Calculated properties

α-cristobalite SiO₂(101) slab bearing 4.9 single silanols (≡Si-OH) per square nanometer of surface, those unreacted O-H bonds that were held in place (7 per cell) around the step O-MoCl4* + AlMe3 → O-MoMeCl3* + AlMe2Cl (earlier: MoCl5 binds at O-H and loses Cl as HCl), cell area 1.6 nm² by finite-field PBEsol (remark: not checked against measurements; the product may have lower forms; each bond is taken as a local mode) -> total IR absorption intensity of these bonds' stretches in the step's product state (E-field along the surface normal) 335 km/mol